crystal; case; functional; remark; log10 of the net rate per site in s⁻¹, ignoring competing reactions (150 °C); log10 of the net rate per site in s⁻¹, ignoring competing reactions (250 °C); log10 of the net rate per site in s⁻¹, ignoring competing reactions (350 °C)
amorphous HfO₂ with 6.7 OH/nm²; "reaction O-H* + HfCp(NMe2)3 → O-Hf(C5H5)(NMe2)2* + HNMe2 (HfCp(NMe2)3 = (cyclopentadienyl)tris(dimethylamido)hafnium) at a full inhibitor layer of octylphosphonic acid (bound by OctPO3H2 + OH* → PC8H17O3* + H* + H2O; 5.0 per nm²), cell footprint 1.19 nm², gas pressure set to 10 Pa"; transition-state theory on ωB97M-V//r2SCAN+rVV10; "not checked against measurements; a structure isn't fully relaxed; from a constrained structure, not a true saddle; one patch of a glass that a learned potential made; the final products' energy is unknown; the reference layer relaxed to a lower form; with estimated vibrations"; -205.7; -167.7; -141.9